When the XPS Si 2p3/2 signal of orthorhombic Ba2SiO4 is calculated with HSE06, the E_B referred to the valence-band maximum (VBM) is 97.66 eV.

When free carriers (electrons) in Sr2Ca3P4 (P21/c) is calculated with r2SCAN+SOC (remark: The undoped crystal's own electrons and holes change the coefficient by 10 μV/K or more up to 10¹⁸ per cm³ at 900 K, and the second set's often at heavier doping and lower temperature too. Those values hang on the gap, and on giving electrons and holes the same relaxation time. r2SCAN usually makes a gap too narrow. HSE06 gives these bands a gap of 1.53 eV), the maximum S²σ/τ at 300 K is 47 ×10¹⁰ W/(m K² s), the maximum S²σ/τ at 600 K is 67 ×10¹⁰ W/(m K² s) and the maximum S²σ/τ at 900 K is 77 ×10¹⁰ W/(m K² s).

When FeGa3 (P42/mnm) is calculated with r²SCAN, the percent expansion of the a axis for 1% volume expansion is 0.28 and the percentage change in lattice constant c for a volume change of 1% is 0.43.

When KSe3 (C2) is calculated with r2SCAN+rVV10 and r2SCAN, the mean optical dielectric constant is 7.50.